Computed values

strontium bismuth oxide (SrBi4O8) (P-1, triclinic) by DD-r2SCANH with spin-orbit coupling -> DD-r²SCANH E_g(min. direct) − E_g(fundamental) 0.12 eV